When BaSr₂Au in #160 is calculated with r²SCAN, the V_zz at the Au nucleus is 0.85 ×10²¹ V/m² and the EFG asymmetry parameter η at the Au site is 0.00.
We ran r²SCAN on Ba₂PtGa₃ in #69 and found that its visible light transmittance of a 10 nm film is 42 %.
When the 197Au Mössbauer resonance in Ba₂Ag₂Au₄Al in #139 is calculated with r²SCAN, the Au quadrupole splitting is -2.66 mm/s, the V_zz at the Au nucleus is -24.9 ×10²¹ V/m² and the EFG asymmetry parameter η at the Au site is 0.21.
We ran r²SCAN with HSE06 band edges on a Sc_Mg center in wurtzite-derived Mg₂PN₃ (in the growth that favours it most) and found that its formation energy with the Fermi level at midgap is 0.92 eV.
We ran r²SCAN with HSE06 band edges on a Sb_Ti center in ScTiSbO₆ in #163 (in the growth that favours it most) (remark: further charges may be stable) and found that its charge-state 0 formation energy (E_F at the VB maximum) is 0.83 eV.
We ran HSE06 + SOC on holes in Ba₂Ca₂P₂S in #139 and found that its Seebeck coefficient at 300 K and a carrier concentration of 1e+21 cm⁻³ is 48 μV/K.
When PdAgAu in #107 is calculated with r²SCAN, the V_zz at the Pd nucleus is 0.06 ×10²¹ V/m², the magnitude of the Pd quadrupole coupling constant is 1.01 MHz and the highest nuclear quadrupole resonance frequency of palladium is 0.303 MHz.
When ZnTaNbO₆ in #18 is calculated with r²SCAN, the Zn RMS displacement per axis at 298 K is 0.079 Å, the Ta RMS displacement per axis at 298 K is 0.058 Å, the Nb RMS displacement per axis at 298 K is 0.060 Å and the O RMS displacement per axis at 298 K is 0.076 Å.